Calculated properties

clean α-Al2O3(0001), Cl atom (bonded to Ti) of intact adsorbed TiCl4, adsorbate coverage of 0.73 per nm² / PBEsol ΔSCF on r2SCAN+rVV10 geometries (remark: not checked against measurements; partly dissociated, with a bond stretched by over 18%) / core-level Cl 2p3/2 binding-energy shift (relative to Cl bonded to Ti in gaseous TiCl4): -2.62 eV
bare Cu(111), Cl atom (in Cl3Hf; bonded to Hf; one of 3 alike) of the adsorbed product of the step HfCl4 → HfCl3* + Cl*, coverage 1.14 per nm² / RPBE ΔSCF on r2SCAN+rVV10 geometries (remark: not checked against measurements; the product may have lower forms) / core-level Cl 2p3/2 binding-energy shift (relative to Cl bonded to Hf in gaseous HfCl4, after adding the adsorbate-free surface's work function): -2.50 eV
bare Si(100), with buckled dimers (p(2×2)), Cl atom (bonded to Al, and to Si of the surface; one of 2 alike) of intact adsorbed AlMeCl2, coverage 0.85 per nm² / r2SCAN ΔSCF on r2SCAN+rVV10 geometries (remark: not checked against measurements; at best metastable, as a reacted form is lower) / core-level Cl 2p3/2 binding-energy shift (relative to Cl bonded to Al in gaseous AlMeCl2): -1.04 eV / initial-state part of the Cl 2p3/2 shift (relative to Cl bonded to Al in gaseous AlMeCl2): 1.48 eV / final-state (screening) part of the Cl 2p3/2 shift (relative to Cl bonded to Al in gaseous AlMeCl2): -2.52 eV
pristine RuAl(110), Cl atom (bonded to Al and 2 Ru of the surface) of reacted WOCl4 (split into Cl3OW (on Al and Ru) and Cl (on Al and Ru)), adsorbate coverage of 1.00 per nm² / RPBE ΔSCF on r2SCAN+rVV10 geometries (remark: not checked against measurements; other products may be lower) / core-level Cl 2p3/2 binding-energy shift (relative to Cl bonded to W in gaseous WOCl4, after adding the adsorbate-free surface's work function): -2.63 eV
clean Ir(111), Cl atom (in Cl2In; bonded to In, and to Ir of the surface) of reacted InCl3 (split into Cl2In (on Ir) and Cl (on Ir)), adsorbate coverage of 0.98 per nm² / PBEsol ΔSCF on r2SCAN+rVV10 geometries (remark: not checked against measurements; other products may be lower) / core-level Cl 2p3/2 binding-energy shift (relative to Cl bonded to In in gaseous InCl3, after adding the adsorbate-free surface's work function): -2.52 eV
clean Ru(0001), Cl atom (bonded to 3 Ru of the surface) of reacted SiCl4 (split into Cl3Si (on Ru) and Cl (on Ru)), adsorbate coverage of 0.99 per nm² / PBEsol ΔSCF on r2SCAN+rVV10 geometries (remark: not checked against measurements; other products may be lower) / core-level Cl 2p3/2 binding-energy shift (relative to Cl bonded to Si in gaseous SiCl4, after adding the adsorbate-free surface's work function): -2.59 eV
amorphous SiO2 with 4.1 OH per nm², Cl atom (bonded to Nb; Cl-Nb 2.26 Å) of intact adsorbed NbCl5, coverage 0.69 per nm² / r2SCAN ΔSCF on r2SCAN+rVV10 geometries (remark: not checked against measurements; one small patch, and a learned potential made the glass; the surface is metastable, as it has a lower form) / core-level Cl 2p3/2 binding-energy shift (relative to Cl bonded to Nb in gaseous NbCl5, 2.27 Å from its heavy neighbour): -1.04 eV / initial-state part of the Cl 2p3/2 shift (relative to Cl bonded to Nb in gaseous NbCl5, 2.27 Å from its heavy neighbour): -0.37 eV / final-state (screening) part of the Cl 2p3/2 shift (relative to Cl bonded to Nb in gaseous NbCl5, 2.27 Å from its heavy neighbour): -0.67 eV
bare m-HfO2(001) surface, Cl atom (bonded to Hf of the surface; accepting an H bond from O) of reacted HCl (split into Cl (on Hf) and H (on O)), adsorbate coverage of 0.95 per nm² / r2SCAN ΔSCF on r2SCAN+rVV10 geometries (remark: not checked against measurements; the surface is metastable, as it has a lower form; other products may be lower) / core-level Cl 2p3/2 binding-energy shift (relative to Cl bonded to H in gaseous HCl): -2.95 eV / initial-state part of the Cl 2p3/2 shift (relative to Cl bonded to H in gaseous HCl): -0.41 eV / final-state (screening) part of the Cl 2p3/2 shift (relative to Cl bonded to H in gaseous HCl): -2.54 eV
clean Mo(110), Cl atom (bonded to Mo, and to 2 Mo of the surface) of intact adsorbed MoO2Cl2, adsorbate coverage of 0.89 per nm² / RPBE ΔSCF on r2SCAN+rVV10 geometries (remark: not checked against measurements; partly dissociated, with a bond stretched by over 18%; at best metastable, as a reacted form is lower) / core-level Cl 2p3/2 binding-energy shift (relative to Cl bonded to Mo in gaseous MoO2Cl2, after adding the adsorbate-free surface's work function): -3.05 eV
β-Si3N4(0001) surface with 6.0 NH2 and 6.0 NH groups per nm², Cl atom (in Cl2H2HfN; bonded to Hf; accepting an H bond from N; one of 2 alike) of the adsorbed product of the step N-HfCl3* + NH3 → N-HfCl2(NH2)* + HCl (earlier: HfCl4 binds at N-H and loses Cl as HCl), adsorbate coverage of 0.67 per nm² / PBEsol ΔSCF on r2SCAN+rVV10 geometries (remark: not checked against measurements; the product may have lower forms) / core-level Cl 2p3/2 binding-energy shift (relative to Cl bonded to Hf in gaseous HfCl4): -4.50 eV
a-InGaZnO4 (6.9 OH/nm²), Cl atom (bonded to Si; Cl-Si 2.15 Å) of intact adsorbed SiHCl3, adsorbate coverage of 0.86 per nm² / HSE06 ΔSCF on r2SCAN+rVV10 geometries (remark: not checked against measurements; one small patch, and a learned potential made the glass; the surface is metastable, as it has a lower form; at best metastable, as a reacted form is lower; a bond of the surface opens) / core-level Cl 2p3/2 binding-energy shift (relative to Cl bonded to Si in gaseous SiHCl3): -3.07 eV